First-principles data

Crystal & Symmetry & System & Functional & Remark & Result \\
\hline
Mg3Cu2In & P4/mmm & - & SG4 & - & volume per atom 17.5 Å^3/atom \\
GeHf$_{3}$C$_{3}$Sn & Amm2 & - & DFT (PBEsol) & without LO-TO splitting & highest Γ-point phonon frequency 597 cm⁻¹ \\
Sc$_{2}$Zr$_{2}$FeRuCo$_{2}$ & I4mm & biaxially strained by +2.4% in the (001) plane & DFT (PBEsol) & - & near-Fermi-level density of states (DOS, window half-width ≈ 0.2 eV) 0.425 states/eV per atom; strain energy per atom 17.76 meV per atom; avg. in-plane stress (+ = tension) 7.469 GPa \\
ScBi$_{2}$AsSe$_{4}$Te$_{2}$ & Cm & - & r²SCAN+D3(BJ) & - & m$_{e}$* 0.31 m_0 \\
Rb$_{2}$CdF$_{2}$I$_{2}$ & I4/mmm & biaxially strained by -0.5% in the (001) plane & SOGGA & - & static dielectric constant 7.5 \\
RbLiZnO$_{2}$ & P3m1 & - & DFT-LDA & - & computed bandgap 1.65 eV \\
NaLa$_{2}$C$_{3}$O$_{9}$F & P$\bar{6}$m2 & - & r²SCAN+D3(BJ) & without LO-TO splitting & highest Γ-point phonon frequency 1493 cm⁻¹ \\
GaAl$_{4}$N$_{2}$P$_{3}$ & I$\bar{4}$m2 & biaxially strained by +1.6% in the (001) plane & PET-OMat-S (machine-learned potential) & - & lowest optical phonon frequency at Γ (imaginary shown as negative) 94.32 cm⁻¹ \\
RbRuF$_{6}$ (rubidium hexafluororuthenate(V)) & R$\bar{3}$m & - & vdW-DF2 & - & volume per atom 16.9 Å^3/atom \\
tetragonal Heusler FeRh$_{2}$Sn & - & - & revTPSS & not the ground state; doubtful: it includes the strain energy of another functional's geometry & ΔE$_{f}$ -0.32 eV per atom \\
ScIr2Ga & Fm-3m & +2% biaxial strain in the (110) plane, other dimensions held & HSE06 hybrid DFT & - & near-Fermi-level density of states (DOS, window half-width ≈ 0.2 eV) 0.074 states/eV per atom; strain energy per atom 17.89 meV per atom; avg. in-plane stress (+ = tension) 9.144 GPa \\
Mg$_{2}$CdZnSe$_{4}$ & P$\bar{4}$m2 & biaxially strained by +2% in the (110) plane & WC & - & computed minimum direct band gap 1.346 eV \\